Computed values

ZnO (P63mc) at a doping level of 2.6×10²¹ cm⁻³ (6.25% substitution of Zn by Ta), periodic array of neutral dopants, at the undoped r2SCAN lattice, site symmetry 1 | DFT-r2SCAN (remark: not checked against measurements; the host is distorted throughout the cell; another form is close in energy, and other methods may prefer it) | lattice strain Δc/c₀ at zero stress 3.491 % | relative change in lattice parameter perpendicular to c at zero stress 0.173 % | linear lattice dilation per unit dopant density 4.84 Å^3 | calculated energy gap change attributable purely to doping-induced lattice strain -0.098 eV
4H-SiC (P63mc) with Se on 6.25% of the C sites (3.0×10²¹ cm⁻³), periodic array of neutral dopants, site beside 4 Si (hexagonal), at the undoped r2SCAN lattice, site symmetry 3m | DFT-r2SCAN (remark: not checked against measurements; the structure may be peculiar to so small a cell; another form is close in energy, and other methods may prefer it) | lattice strain Δc/c₀ at zero stress 1.643 % | relative change in lattice parameter perpendicular to c at zero stress 1.442 % | linear lattice dilation per unit dopant density 4.99 Å^3 | calculated energy gap change attributable purely to doping-induced lattice strain -0.007 eV